Crystal; Functional; Remark; Result
glassy Si–Sb–Te–Se (21 at.% Si, 20 at.% Sb, 37 at.% Te and 22 at.% Se); r2SCAN with HSE06's shift; a learned potential made the glass; optical constant n at 1550 nm 3.043
glassy Sn0.56Mg0.24W0.2Ox; r2SCAN with HSE06's shift; a learned potential made the glass; "calculated Tauc bandgap E_g 3.66 eV; optical constant n at 633 nm 1.963"
glassy Ge–Te–Se–S (29 at.% Ge, 37 at.% Te, 28 at.% Se and 6 at.% S); r2SCAN+rVV10; a learned potential made the glass; "mass density ρ_m 4.755 g/cm³; tensile modulus 20.0 GPa; average CN 2.61; avg. bond length 2.512 Å; ΔE_f -0.0772 eV per atom"
amorphous Si51B34Ge15 oxide; r2SCAN meta-GGA; a learned potential made the glass; static relative permittivity ε_r 3.81
amorphous In15Sb10Se75; r2SCAN+rVV10; a learned potential made the glass; "mass density ρ_m 4.988 g/cm³; tensile modulus 20.6 GPa; avg. bond length 2.604 Å; ΔE_f -0.210 eV per atom"
glassy Sb–Te (38 at.% Sb and 62 at.% Te); r2SCAN with HSE06's shift; a learned potential made the glass; optical constant n at 1550 nm 5.216
glassy In–Sb–Te–S (18 at.% In, 20 at.% Sb, 52 at.% Te and 10 at.% S); r2SCAN with HSE06's shift; "a learned potential made the glass; this method failed a lab check: Tauc gap, between like materials"; calculated Tauc bandgap E_g 0.889 eV
glassy In-Ga-O (cation ratio In:Ga = 63:37); r2SCAN+rVV10; a learned potential made the glass; "mass density ρ_m 6.357 g/cm³; tensile modulus 108 GPa; cation coordination number (mean) 5.24; avg. bond length 2.072 Å; ΔE_f -1.86 eV per atom"